First-principles data

crystal & symmetry & system & functional & remark & result \\
\hline
AlH3(N(CH3)3) adsorbed on Al-terminated γ-TiAl(110) & - & - & r2SCAN+rVV10//rev-vdW-DF2 & the same calculation in rev-vdW-DF2 missed its lab check; the slab's lower magnetic state isn't used & adsorption energy (negative if bound) -2.16 eV; formation energy (against Al(s), CH4(g), NH3(g) and H2(g)) 0.77 eV \\
gas-phase dissociative ionization e⁻ + GaCl2(OtBu) → GaCl2 + OtBu⁺ (rearranged) + 2 e⁻ & - & - & ωB97M-V//ωB97X-D3(BJ) & not checked against measurements & thermochemical threshold energy at 0 K 9.54 eV \\
the Σ3 (55-7)/(-1-13)[1-10] asymmetric tilt grain boundary in fcc Ir & - & - & PBEsol + SOC + Landauer transport & the same calculation in r2SCAN missed its lab check; may not be converged & specific resistance 0.531 fΩ m²; mean electron reflection probability (incident from the (55-7) grain) 48.8 %; mean electron reflection probability (incident from the (-1-13) grain) 51.4 %; Landauer conductance per area 0.9447 ×10¹⁵ S/m² \\
antimony interstitial in hydrogenated silicon nitride glass (SiN:H), 20 at.% hydrogen & - & total charge +2, E_F halfway between the band edges, sample mean over cells with the metal at each cell's lowest-energy site & DD-PBE0 on r2SCAN geometries & not checked against measurements; the glass is a bond-switching model; the guest binds to a flaw of the glass in some cells & solution energy (against a free Sb atom) 1.15 eV \\
Al(CH3)3 adsorbate on Al3Ta(110), Al-terminated & - & - & detailed balance with unit sticking on optB88-vdW//rev-vdW-DF2 & the same calculation in rev-vdW-DF2 missed its lab check on binding energies; some starts fell apart, so it may be short-lived & log10 of the desorption rate constant in s⁻¹ (200 °C) 7.0; log10 of the desorption rate constant in s⁻¹ (300 °C) 9.0; log10 of the desorption rate constant in s⁻¹ (400 °C) 10.3 \\
the reaction Ir(CH2CHCH2)(CO)* → Ir(CO)* + CH2CHCH2* on Al/Ir-terminated IrAl(110) & - & - & optB88-vdW//rev-vdW-DF2 & the same calculation in rev-vdW-DF2 missed its lab check & activation barrier from the adsorbed reactant 1.19 eV \\
outward nitrogen transport at the (110)-oriented molybdenum surface & - & most weakly bound atom of a 10.7 atoms/nm² N adlayer (6 per cell), the rest remaining adsorbed, from its most stable site at a depth of 2.15–4.3 Å to its most stable subsurface site within 2.15 Å of the surface & RPBE on rescaled rev-vdW-DF2 geometries & not checked against measurements; a whole plane shifted sideways, so it may depend on the slab's size & overall barrier (without zero-point energy) 0.93 eV \\
HfZrO4 & Pc & interstitial N, an ordered alloy, in its lowest form at each charge & DD-r2SCAN & not checked against measurements & transition level above valence band (0/-1) 3.03 eV; pressure coefficient of the transition level's height above the valence band (0/-1) -13 meV/GPa; pressure coefficient of the transition level's depth below the conduction band (0/-1) 26 meV/GPa \\
Gd/Ta co-substituted ZrO2 (monoclinic, P21/c) with cation fractions of 6.25% and 6.25%, respectively & - & relaxed lattice parameters and positions (zero stress), one Zr28Gd2Ta2O64 SQS, no configurational averaging & r²SCAN & not checked against measurements & shortest edge of the pseudocubic cell 5.164 Å; middle edge of the pseudocubic cell 5.237 Å; longest edge of the pseudocubic cell 5.340 Å \\
isolated system of one neutral molybdenum atom and one neutral palladium atom & - & lowest-energy state found, zero impact parameter, as a function of c.m. collision energy & scalar-relativistic LDA & not checked against measurements & distance of closest approach (at 1 eV) 1.787 Å; distance of closest approach (at 3 eV) 1.712 Å; distance of closest approach (at 10 eV) 1.560 Å; distance of closest approach (at 30 eV) 1.367 Å; distance of closest approach (at 100 eV) 1.130 Å; distance of closest approach (at 300 eV) 0.911 Å \\
ScAl & Pm-3m & Al vacancy & RPBE + dilute-defect thermodynamics & the same calculation in r2SCAN missed its lab check on diffusion in compounds & effective (Arrhenius) formation energy at 300 °C (stoichiometric crystal) 0.79 eV; effective (Arrhenius) formation energy at 300 °C (0.2 at.% excess Al) 1.31 eV; effective (Arrhenius) formation energy at 300 °C (0.2 at.% excess Sc) 0.44 eV \\
surface reaction MoO2(NH)Cl(ads) → MoO2(HCl)N(ads) on Mo/N-terminated β-Mo2N(001) & - & - & harmonic transition-state theory on optB88-vdW//rev-vdW-DF2 & the same calculation in rev-vdW-DF2 missed its lab check on barriers & log10 of the backward rate constant in s⁻¹ (300 °C) 11.8 \\
amorphous Ga-Zn-O with Ga:Zn = 2:1 & - & O atom (bonded to 1 Ga and 2 Zn; 3.65 Å from the defect) at interstitial H (charge -1; as a hydroxyl; nearest metals Ga at 2.4 Å, Ga at 2.4 Å, Ga at 2.5 Å, Ga at 2.5 Å and Ga at 2.6 Å) & HSE06 on r2SCAN geometries & such values missed their lab check; a learned potential made the glass; metals trap two of the electrons, and in HSE06 such forms are almost never as stable as charge +1 & quadrupole coupling C_Q of ¹⁷O 5.55 MHz \\
gas-phase reaction Al(Me-amd)(CH3)2 → AlH(CH3)2 + CH3NC(CH3)NCH2 & - & Me-amd: N,N'-dimethylacetamidinate & RPBE//PBE0-D3(BJ) & the same calculation in ωB97M-V missed its lab check & reaction enthalpy at 298 K 264.5 kJ/mol \\
amorphous InGaZnO4 & - & Ga atom (neighbours O at 1.82, 1.84, 1.86 and 1.92 Å; nearest metal Ga at 2.82 Å), melt-quench model no. 3, without defects & r2SCAN ΔSCF & not checked against measurements; a learned potential made the glass & core-level Ga 2p binding-energy shift (relative to its element's mean in the defect-free film) -0.27 eV \\
the gas-phase reaction Hf(CH3O)(MeCp)2(CH3) + cyclo[NHSiH2NHSiH2] → Hf(NHSiH2NHSiH2OCH3)(MeCp)2(CH3) & - & second reactant: a molecular model of a silazane ring of two Si; surface modeled: silicon nitride & ωB97X-D3(BJ) & a structure keeps a stray imaginary mode & transition-state entropy at 298 K and 1 bar (relative to the separated reactants, singlet path, step 2 of 2) -218.6 J/(mol K); zero-point contribution to the transition-state enthalpy (relative to the separated reactants, singlet path, step 2 of 2) 12.6 kJ/mol \\
a 5-layer stack of WS2 in AbA CaC BcB CaC AcA stacking & - & sites lettered from the bottom, anions in capitals & optB86b-vdW & not checked against measurements & mean electrostatic potential at layer 2's atoms minus layer 1's (from the bottom) 64.4 mV; mean electrostatic potential at layer 3's atoms minus layer 2's (from the bottom) 57.3 mV; mean electrostatic potential at layer 4's atoms minus layer 3's (from the bottom) -57.4 mV; mean electrostatic potential at layer 5's atoms minus layer 4's (from the bottom) -7.9 mV \\
pristine (-111) facet of m-ZrO2 & - & surface Zr atom (bonded to 6 O, and to O of the adsorbate; 1.3 Å below the adsorbate-free surface's top heavy atom; one of 2 alike) beside reacted HCOOH (split into CHO2 (on Zr) and H (on O)), surface coverage 0.75 nm⁻² & r2SCAN on r2SCAN+rVV10 geometries & other products may be lower & Bader charge of Zr (ground state) 2.66 e; Bader charge of Zr (with the core hole, counting its charge) 2.71 e; range of the initial-state Zr 3d5/2 shifts over the like atoms (highest less lowest) 0.15 eV \\
SiMeCl3 adsorbed on Si(100)-(2×1), with one H on each dimer atom & - & intact molecule, surface coverage 0.85 nm^-2 & RPBE-D3//r2SCAN+rVV10 & not checked against measurements & adsorption energy (negative if bound) -0.30 eV \\
gaseous SnMe & - & name: methyltin & ωB97M-V//ωB97X-D3(BJ) & - & change in the cation's energy on relaxing from the neutral's geometry -0.03 eV; change in the anion's energy on relaxing from the neutral's geometry -0.04 eV \\
wurtzite AlN alloyed with Li and Hf at 8.33% and 16.7% of the cation sites, respectively & - & relaxed lattice parameters and positions (zero stress), one Al36Hf8Li4N48 SQS, no configurational averaging & GGA-PBEsol & the same calculation in r2SCAN+rVV10 missed its lab check & electromechanical coupling kt² 21.0 % \\
a-InGaZnO (In:Ga:Zn = 2:1:1) & - & H on metal at an O vacancy holding one H (charge +1) & r²SCAN & such values missed their lab check, which had only other elements; a learned potential made the glass; some sites include a lasting rearrangement of the glass & size of the quadrupole coupling C_Q of ²H (mean over the 4 sites where it's bonded to 2 In and 1 Zn) 0.030 MHz; size of the quadrupole coupling C_Q of ²H (mean over the 3 sites where it's bonded to 1 In and 1 Ga) 0.063 MHz \\
GaAs (F-43m) with Se replacing 3.7% of the As atoms (8.1×10²⁰ cm⁻³) & - & neutral dopants arranged periodically, fixed undoped r2SCAN cell, without spin-orbit interaction & r²SCAN & the same calculation in HSE06 missed its lab check; the Fermi level is uncertain; the sampled k-points may miss some valleys & Fermi level above the valence band edge 1.712 eV; rise of the absorption edge 0.829 eV \\
F-for-O substitution in amorphous In-Ga oxide with 2 In to every 1 Ga & - & O site with d(O–Ga) = 1.81 Å and d(O–In) = 2.14, 2.28 Å in the defect-free cell, ε_F at CBM, μ = ½E(F2) and ½E(O2) & r²SCAN & a learned potential made the glass; not checked against measurements; one site in one model & formation energy (charge +1) -1.67 eV \\